Calculated properties

ordered InGaTe1.5Se1.5 (Cm)
functional: HSE06+D3(BJ)
calculated minimum direct energy gap: 1.037 eV

Mn2Fe5In (I4/mmm), at the lattice parameters of Mn2Fe5Al
functional: DFT (r2SCAN)
remark: doubtful
elastic tensor component C44: 134.0 GPa
Poisson's ratio (Hill): 0.322
v_L (polycrystal): 6.086 km s⁻¹
isotropic aggregate V_S: 3.121 km s⁻¹
θ_D from elastic constants: 457.3 K

Cd2Hg4Se3S3 (P1), +2% (010) biaxial strain
functional: hybrid DFT (HSE06)
calculated minimum direct energy gap: 0.524 eV
ΔE vs. the undeformed cell: 6.134 meV per atom
avg. in-plane stress (+ = tension): 1.901 GPa

C8H7BrO2 (P-1)
functional: DFT-LDA
remark: doubtful
effective mass of electrons: 6.44 m_e

CaMgHg2Al2 (P-3m1)
functional: SevenNet-0 (machine-learned potential)
lowest zone-centre optic mode frequency (negative when imaginary): 43.94 1/cm

ordered BaSe0.5Te0.5 (P4/nmm)
functional: hybrid DFT (HSE06)
density: 4.305 g/cm3
nearest-neighbor distance averaged over all atoms: 3.162 Å
a: 5.703 Å
c lattice constant: 11.41 Å
average of the 5 shortest interatomic distances from the Se site: 3.090 Å

Cu2C3S3 (P-1)
functional: hybrid DFT (HSE06)
near-Fermi-level density of states (DOS, window half-width ≈ 0.4 eV): 0.110 states/eV per atom

Fe2Ga2O5 (P-3m1)
functional: hybrid DFT (HSE06)
remark: doubtful: it includes the strain energy of another functional's geometry
ΔH_f: -1.70 eV per atom

PtZr3S6Se2 (R-3m), uniaxially strained by +1.6% along [0001], zero transverse strain
functional: r²SCAN50
calculated E_gap: 3.34 eV

NbRh7 (Fm-3m)
functional: LDA+SOC
near-Fermi-level density of states (DOS, window half-width ≈ 0.2 eV): 1.033 states/eV per atom

TiAu3 (Pm-3m)
functional: mBEEF
volume per atom: 17.1 Å3/atom

Lu6CN2 (C2/m)
functional: MACE-MPA-0 (machine-learned potential)
lowest zone-centre optic mode frequency (negative when imaginary): 82.22 1/cm